Pd (Fm-3m) by GFN1-xTB (tight binding) → K_0 149 GPa; vs observed: bulk modulus 189 GPa (fcc)